Computed values

## 4H-SiC in P63mc, interstitial W, net spin 0 μB at charge +2 and 1 μB at charge +1
r2SCAN results
configuration coordinate displacement ΔQ for the +2/+1 transition: 2.68 amu^½ Å
maximum displacement of any atom between the q = +2 and q = +1 geometries: 0.32 angstrom

## monoclinic HfO2 in P21/c, Mn on Hf's site, net spin 5 μB at charge +2 and 4 μB at charge +1
DD-r2SCAN results
remark: the spin is unsure
configuration coordinate displacement ΔQ for the +2/+1 transition: 3.38 amu^½ Å
maximum displacement of any atom between the q = +2 and q = +1 geometries: 0.17 angstrom